Compound; Symmetry; Case; Method; Remark; Surface formation energy [J m⁻²]
BeZnS2; Pmn21; (010) surface, 14.5 Å film; LDA; doubtful: it includes the strain energy of another functional's geometry; 0.83